Simulation summary

rigid-ion Morse (force field) run on Ba3Sn2O7 (I4/mmm) finished: elastic modulus C44 = 40.88 GPa, Poisson's ratio (Voigt–Reuss–Hill average) = 0.286, speed of sound (longitudinal, polycrystalline) = 5.346 km s⁻¹, isotropic aggregate VS = 2.926 km s⁻¹, ΘD (elastic) = 390.3 K
PET-MAD-S 1.6 (machine-learned potential) run on Sc2YAs3 (P4/mmm, #123) finished: elastic modulus C44 = 51.72 GPa, Poisson's ratio (Voigt–Reuss–Hill average) = 0.213, speed of sound (longitudinal, polycrystalline) = 5.703 km s⁻¹, isotropic aggregate VS = 3.442 km s⁻¹, ΘD (elastic) = 404.1 K
PET-OMat-S+D3(BJ) (machine-learned potential) run on InAs (indium arsenide) (P63mc, #186), in the InSb lattice finished: elastic modulus C44 = 19.38 GPa, Poisson's ratio (Voigt–Reuss–Hill average) = 0.059, speed of sound (longitudinal, polycrystalline) = 3.200 km s⁻¹, isotropic aggregate VS = 2.191 km s⁻¹, ΘD (elastic) = 216.9 K [lab value: unstrained InAs (F-43m): Poisson's ratio = 0.3, longitudinal speed of sound = 4.28 km/s, transverse speed of sound = 2.35 km/s; unstrained InAs (sphalerite, F-43m): Debye temperature = 249 K (0 K)]
PET-OMAD-S+D3(BJ) (machine-learned potential) run on Ge5SiN8 (R-3m) finished: elastic modulus C44 = 167.3 GPa, Poisson's ratio (Voigt–Reuss–Hill average) = 0.199, empirically estimated Vickers hardness = 29.08 GPa, speed of sound (longitudinal, polycrystalline) = 9.025 km s⁻¹, isotropic aggregate VS = 5.531 km s⁻¹, ΘD (elastic) = 858.8 K
LDA run on MnCdTe2 (R3m, #160) (remark: not the ground state) finished: elastic modulus C44 = 10.90 GPa, largest single-site spin moment (m_max) = 4.372 μ_B, Poisson's ratio (Voigt–Reuss–Hill average) = 0.380, speed of sound (longitudinal, polycrystalline) = 3.326 km s⁻¹, isotropic aggregate VS = 1.465 km s⁻¹, ΘD (elastic) = 156.1 K
PET-OMAD-S (machine-learned potential) run on NbAs (niobium arsenide) (P-6m2, #187) finished: elastic modulus C44 = 150.2 GPa
SevenNet-0 (machine-learned potential) run on Mg5LiO3F5 (R3m, #160) finished: elastic modulus C44 = 33.90 GPa
MACE-MPA-0 (machine-learned potential) run on Ag3Mn2La (P6/mmm, #191) finished: elastic modulus C44 = 40.61 GPa, Poisson's ratio (Voigt–Reuss–Hill average) = 0.285, speed of sound (longitudinal, polycrystalline) = 3.914 km s⁻¹, isotropic aggregate VS = 2.145 km s⁻¹, ΘD (elastic) = 259.1 K